r2SCAN predicts that a single nickel impurity atom in tantalum niobium carbide Ta5NbC4 (C2/m, no. 12) has a dissolution energy of nickel of 1.83 eV, a Ni solution enthalpy at saturation of 2.08 eV and a V(cell with one Ni solute) − V(pristine cell) of -3.7 Å^3.

r2SCAN gives a (10-12)-oriented surface of HfZr3 intermetallic (P6_3/mmc, no. 194) a surface energy γ of 1.92 J m⁻².

a hydrogen-like model (on r2SCAN's band mass) predicts that Te-site P (P_Te) in Al2GeTe (I-42d, no. 122) (remark: a hydrogen-like estimate) has an acceptor ionisation energy (E_A − E_V) of 0.04 eV and a depth of the defect's deepest level from the nearer band edge of 0.04 eV.

r2SCAN gives the nickel gallium aluminum oxide NiGaAlO4 (Imma, no. 74) a V/N of 9.6 Å3/atom.

PBEsol gives Mg6In2N (P4/mmm) a shear modulus μ of 33 GPa and a Young's modulus of elasticity of 82 GPa.

r2SCAN predicts that zirconium(IV) nitride (Cmcm, no. 63) has a calculated min. direct gap of 0.46 eV. In the lab, Zr3N4 (cubic (c-Zr3N4), I-43d) shows a band gap of 1.6 eV.

r2SCAN gives Bi2SnSe4 (R-3m) a V/N of 29.4 Å3/atom.

r2SCAN+rVV10 gives the zirconium nickel silicide ZrNiSi (Pnma, no. 62) a crystal density of 6.68 g/cc, an energy relative to competing phases of -35 meV atom⁻¹, a cohesive energy of 6.18 eV/atom and a N(E_F) of 0.16 per eV per atom.

r2SCAN predicts that the (0001) surface of Hf3C2Sb (P63/mmc) (remark: on the Hf side of (0001), next to Hf) has a H2 dissociated-state energy with the fragments next to each other (r2SCAN meta-GGA) of -3.10 eV.

r2SCAN+rVV10 gives HgP (C2/m) a net magnetic moment μ of 0.00 μ_B/atom.

r2SCAN predicts that the (110) NaCaYCdF8 surface (I-4m2, no. 119) has a surface energy γ of 0.62 J m⁻².

r2SCAN+rVV10 gives YTi3N4 (Pm-3m) (remark: the magnetic order is undecided) a net magnetic moment μ of 0.00 μ_B/atom.